crystal	space group	theory	remark	result
Ba2CuAgCd2S5	Cm	HISS	-	reciprocal of the direction-averaged inverse hole effective mass 0.625 m_0; energy of mixing ΔE_mix (reference states: Ba2Cu2Cd2S5 and Ba2Ag2Cd2S5, both in space group C2/m) 5.421 meV/atom
ordered Cs0.5Na0.5MgSb0.25As0.75	#107	PBEsol	-	reciprocal of the direction-averaged inverse hole effective mass 0.525 m_0; isotropic shear modulus μ (Hill approximation) 10.39 GPa; Young's modulus (Voigt–Reuss–Hill average) 26.57 GPa; highest zone-center phonon frequency of the computed cell 327.6 1/cm; energy of mixing ΔE_mix (reference states: CsNaMg2Sb2 and CsNaMg2As2, both in space group P4mm) -4.590 meV/atom; Poisson's ratio ν_H in the Hill approximation 0.278
ordered Hg0.4Zn0.6S	#160	PBEsol	-	reciprocal of the direction-averaged inverse hole effective mass 0.218 m_0; isotropic shear modulus μ (Hill approximation) 24.17 GPa; Young's modulus (Voigt–Reuss–Hill average) 64.87 GPa; C11 96.59 GPa; C12 51.08 GPa
Sr3Sc2Au2O5Se2	#139	r2SCAN+D3(BJ)	-	reciprocal of the direction-averaged inverse hole effective mass 0.792 m_0
Li2CaMgCl6	R3	optB88-vdW	-	reciprocal of the direction-averaged inverse hole effective mass 1.271 m_0
ordered AlP0.25As0.5Sb0.25	#160	PBEsol	-	reciprocal of the direction-averaged inverse hole effective mass 0.263 m_0; isotropic shear modulus μ (Hill approximation) 37.13 GPa; Young's modulus (Voigt–Reuss–Hill average) 94.42 GPa; C11 124.8 GPa; C12 43.30 GPa
CsCaCO3F	#187	PBEsol	doubtful	reciprocal of the direction-averaged inverse hole effective mass 1.604 m_0
Ca2Zn2Sb2O	#194	r²SCAN	-	reciprocal of the direction-averaged inverse hole effective mass 0.172 m_0
Na3SeO4F	P-43m	WC	doubtful	reciprocal of the direction-averaged inverse hole effective mass 4.742 m_0
ordered Sn0.8Ge0.2Se	#79	r²SCAN	-	reciprocal of the direction-averaged inverse hole effective mass 0.251 m_0
Pb2MgS3	#164	LDA	-	reciprocal of the direction-averaged inverse hole effective mass 0.204 m_0
KCdSbBrCl5	#1	SCAN+rVV10	doubtful	reciprocal of the direction-averaged inverse hole effective mass 3.609 m_0
yttrium fluoroselenide	#129	AM05	doubtful	reciprocal of the direction-averaged inverse hole effective mass 0.523 m_0
HfZr3S8	Pm	rVV10	-	reciprocal of the direction-averaged inverse hole effective mass 0.780 m_0; isotropic shear modulus μ (Hill approximation) 19.83 GPa; Young's modulus (Voigt–Reuss–Hill average) 50.78 GPa; highest zone-center phonon frequency of the computed cell 330.1 1/cm; energy of mixing ΔE_mix (reference states: HfS2 and ZrS2, both in space group R-3m) 0.438 meV/atom; Poisson's ratio ν_H in the Hill approximation 0.280
KRb2ScCl6	#148	PBEsol	doubtful	reciprocal of the direction-averaged inverse hole effective mass 4.217 m_0
ordered In0.4Al0.6P0.6As0.4	#160	PBEsol	-	reciprocal of the direction-averaged inverse hole effective mass 0.231 m_0; isotropic shear modulus μ (Hill approximation) 36.61 GPa; Young's modulus (Voigt–Reuss–Hill average) 93.95 GPa; C11 127.8 GPa; C12 47.52 GPa
Sr5CaGa4As8	C2	PBEsol	-	reciprocal of the direction-averaged inverse hole effective mass 0.197 m_0; isotropic shear modulus μ (Hill approximation) 27.68 GPa; Young's modulus (Voigt–Reuss–Hill average) 69.64 GPa; highest zone-center phonon frequency of the computed cell 243.8 1/cm; energy of mixing ΔE_mix (reference states: Ca3Ga2As4 and Sr3Ga2As4, both in space group C2/c) -7.427 meV/atom; Poisson's ratio ν_H in the Hill approximation 0.258
ordered RbCaP0.5As0.5	#99	vdW-DF3-opt1	-	reciprocal of the direction-averaged inverse hole effective mass 1.025 m_0
Cs2NaTaTe3Se	Cm	r²SCAN	-	reciprocal of the direction-averaged inverse hole effective mass 0.882 m_0; highest zone-center phonon frequency of the computed cell 275.6 1/cm; energy of mixing ΔE_mix (reference states: Cs2NaTaSe4 and Cs2NaTaTe4, both in space group I-42m) -0.650 meV/atom
BGa2As2Sb	#156	LDA	-	reciprocal of the direction-averaged inverse hole effective mass 0.137 m_0
Ca2Y4SO7	R3m	PBEsol	doubtful	reciprocal of the direction-averaged inverse hole effective mass 1.423 m_0
GeN3Cl	#11	r²SCAN	doubtful: it relaxed to a cell whose proportions differ from the given one's by over 8%	reciprocal of the direction-averaged inverse hole effective mass 1.335 m_0
Zn2GeSiN4	I-42m	r²SCAN	-	reciprocal of the direction-averaged inverse hole effective mass 1.252 m_0
copper(I) dicyanamide	#63	rVV10	doubtful	reciprocal of the direction-averaged inverse hole effective mass 1.101 m_0